Simulation summary

When Sn3Te4 (space group Cmmm) (temperature: 300) is calculated with r2SCAN, the share of the heat-carrying phonons' scattering that is by four-phonon collisions at 300 K by the Boltzmann equation in r2SCAN is 14.0 % and the free path beyond which half of the heat is carried at 300 K by the Boltzmann equation in r2SCAN is 3.8 nm. We ran r2SCAN+rVV10 on 1T-VCl2 (space group P-3m1) (temperature: 300) and found that its share of the heat-carrying phonons' scattering that is by four-phonon collisions at 300 K by the Boltzmann equation in r2SCAN is 23.0 % and its free path beyond which half of the heat is carried at 300 K by the Boltzmann equation in r2SCAN is 32.4 nm.